First-principles data

We ran r²SCAN+D3(BJ) on tetragonal Cu2InGaTe4 (#82) and found that its average volume per atom is 30.0 Å³/atom.
When HfZr2 (P6/mmm) (-1% biaxial strain in the (0001) plane) is calculated with rev-vdW-DF2, the average volume per atom is 22.1 Å³/atom.